Calculated properties

[PBE+U] Mn3Ni4ZnO12 (manganese nickel zinc oxide) (space group Im-3): highest spin moment of any atom = 3.890 Bohr magnetons
[LDA] Cs2FeAsI (space group Ima2): highest spin moment of any atom = 1.855 Bohr magnetons